Computed values

crystal, symmetry, case, method, remark, ⁶⁹Ga isotropic hyperfine coupling [MHz], ⁶⁹Ga anisotropic hyperfine parameter b (A∥ = a + 2b) [MHz]
GaN, -, "Nb dopant on a Ga site (NbGa), charge +1, spin 1/2, about C1 symmetry, nucleus: Ga with 4 N at 1.93 to 1.97 Å, 3.18 Å from the atom with the most spin", PBEsol on HSE06 geometries, the isotropic part lacks core polarization, 146, 3.48
beta-Ga2O3, #12, "Si dopant on a Ga site adjacent to a Mg dopant on a Ga site (SiGa–MgGa), charge +1, spin 1/2, on the Ga site with 4 O at a mean 1.84 Å and the Ga site with 6 O at a mean 2.00 Å, about C1 symmetry, nucleus: Ga with 4 O at 1.82 to 1.86 Å, 3.27 Å from the atom with the most spin", PBEsol on HSE06 geometries, the isotropic part lacks core polarization, -8.90, 0.34